{"formula": "Ba2Cu2HfSe4S", "sg": "Cm", "xc": "MACE-MPA-0 (machine-learned potential)", "arithmetic mean of the Voigt and Reuss shear moduli [GPa]": 21.95, "E_VRH [GPa]": 56.61, "max. Γ phonon freq. (computed cell) [cm-1]": 268.4, "enthalpy of mixing ΔH_mix from the C2/m end members Ba2Cu2HfS5 and Ba2Cu2HfSe5 [meV per atom]": 4.540, "ν (Hill average)": 0.290, "longitudinal acoustic velocity (polycrystalline average) [km s⁻¹]": 3.490}
{"formula": "LaNiCu2", "sg": "No. 166", "case": "at the lattice parameters of SrNiCu2", "xc": "DFT (r2SCAN)", "density of states within about 0.2 eV of the Fermi energy [states/eV per atom]": 0.868, "mean Fermi velocity ⟨vF⟩ [10⁵ m/s]": 2.680, "direction-averaged Drude plasma frequency [eV]": 3.605, "ħω_p,ab [eV]": 3.981, "Drude plasma energy ħω_p along the c axis [eV]": 2.702, "product of resistivity and electron mean free path, averaged over directions [10⁻¹⁶ Ω m²]": 12.85}